With r2SCAN-D4/SMD//B3LYP-D4 with 12 explicit outer waters, we obtain for the reaction [Pt(H2O)4]²⁺ + C3H4N2 ⇌ [Pt(C3H4N2)(H2O)3]²⁺ + H2O in aqueous solution (ligand, in any protonation state: pyrazole) (remark: the same calculation in ωB97M-V/SMD missed its lab check; the method's mean absolute error on like measurements is 1.9 log units) a binding constant expressed as log10 K at 25 °C of 12.7.

With RPBE, we obtain for CaCu2Ge2 [I4/mmm] (remark: not checked against measurements) an electron-phonon coupling parameter of 0.331, an a-axis transport EPC constant of 0.333, a c-axis transport electron–phonon coupling constant of 0.313 and a logarithmically averaged phonon energy ħω_log of 12.8 meV.

With r2SCAN+rVV10, we obtain for the reaction Si-O + HF → Si-F + H-O of one molecule with one Si-O bond in Si2N2O glass (a single typical 1.61 Å bond between the attacked Si (bound to 3 O, 1 N) and the leaving O (bound to 2 Si, bond angle 122°)) (remark: a learned potential made the glass; the highest of 2 saddles; the attacked bond doesn't fully break) a calculated zone-centre energy gap of the cell at the reaction's saddle point of 4.20 eV.

With HSE06 on r2SCAN+rVV10 geometries, we obtain for (Ca, Ti)-codoped w-AlN with Ca on 16.7% and Ti on 16.7% of cation sites ((0001) film, -3% biaxial strain, one Al32Ca8Ti8N48 SQS) (remark: this method missed its lab check) a calculated energy band gap (counting any defect levels) of 2.44 eV.

With rev-vdW-DF2 on r2SCAN+rVV10 geometries, we obtain for the reaction In-O + H2O → In-OH + H-O of one molecule with one In-O bond in In2O3 glass (for a single typical 2.23 Å bond, target In 6-fold coordinated by O, leaving O 4-fold by In at 101°, 103° and 114° to the bond) (remark: barely checked against measurements; a learned potential made the glass; other bonds change too; probably about 0.2 eV too low, to judge by coupled cluster on molecules; the search is unsure in glasses with a metal; includes the molecule's move from another atom, where it may react more easily) an ETS − E(lowest state of the molecule beside the bond) of 1.22 eV.

Calculations on a single gas-phase pair of neutral P and As atoms (energetically most favorable electronic state identified) with scalar-relativistic r2SCAN yield a highest occupied molecular orbital (HOMO) energy at r = 1.8 Å of -7.09 eV and a highest occupied molecular orbital (HOMO) energy at r = 2 Å of -7.06 eV.

With rev-vdW-DF2, we obtain for the reaction Rh(hfac)* + H* → Rh* + Hhfac* on Rh(211) (Hhfac: hexafluoroacetylacetone (enol), hfac: hexafluoroacetylacetonate) (remark: the saddle is only one stage's, and another may be higher; DFT didn't follow the whole path) a transition-state Rh–O bond length for the bond being broken of 2.07 Å, a r(O···H) of the newly forming bond in the transition structure of 1.41 Å, a ν_imag of the transition state (magnitude, slab frozen) of 996 1/cm, a q_Bader(ads) at the TS of -0.50 e and a zero-point energy correction to the forward activation energy of -0.08 eV.

With transition-state theory on PBEsol with r2SCAN+rVV10's prefactor, we obtain for a single Ru adatom at a square-microfacet (A-type) step on the Ag(111) surface (remark: the same calculation in r2SCAN+rVV10 missed its lab check on barriers; the adatom is metastable, as it's lower once it enters or rearranges the surface) a periphery-diffusion hopping rate per path along the foot of the step at 25 °C of 3000 s⁻¹, a periphery-diffusion hopping rate per path along the foot of the step at 100 °C of 200000 s⁻¹, a periphery-diffusion hopping rate per path along the foot of the step at 250 °C of 2.4e+07 s⁻¹ and a periphery-diffusion hopping rate per path along the foot of the step at 400 °C of 3.4e+08 s⁻¹.

With LDA, we obtain for antipolar orthorhombic (Pbca) HfO2 with Ba on 3.12% of the cation sites and compensating vacancies on 1.56% of the O sites (stress-free, one quasi-random Hf31BaO63 cell) (remark: not checked against measurements) a pseudocubic lattice parameter, shortest axis of 4.951 Å, an intermediate-length cell edge in the pseudocubic setting of 5.032 Å and a largest of the three pseudocubic cell lengths of 5.198 Å.

Calculations on a vacancy on the aluminum sublattice (V_Al) in tetragonal NbAl3 [I4/mmm] (Al 2b site, D0_22 structure) with LAK + defect scattering theory (remark: not checked against measurements; only the initial slope, as a whole at.% may add far less; may not be converged with the cell's size) yield an isotropic average of the dilute-limit defect resistivity per at.% of 191 μΩ cm per at.%.

Calculations on the reaction Ta(NMe2)5 → C10H29N5Ta* + H* (by C-H scission; Ta(NMe2)5 = pentakis(dimethylamido)tantalum) at a full inhibitor layer of butanethiol (bound by BuSH → C4H9S* + ½ H2; 6.1 per nm²) on clean Cu(111) surface (A = 1.48 nm², P = 10 Pa) with transition-state theory on rev-vdW-DF2//r2SCAN+rVV10 (remark: not checked against measurements; a surface atom is drawn up, over an unknown barrier; from a constrained structure, not a true saddle; with estimated vibrations) yield a log10 of the surface reaction rate constant relative to the adsorbed state, k in s⁻¹, T = 250 °C of -35.1.

With scalar-relativistic r2SCAN, we obtain for an isolated pair of neutral Li and I atoms (lowest electronic state found, positive if the I end is positive) a dipole moment with the atoms 1.4 Å apart of -3.98 D, a dipole moment with the atoms 1.5 Å apart of -4.30 D, a dipole moment with the atoms 1.6 Å apart of -4.58 D, a dipole moment with the atoms 1.8 Å apart of -5.16 D and a dipole moment with the atoms 2 Å apart of -5.82 D.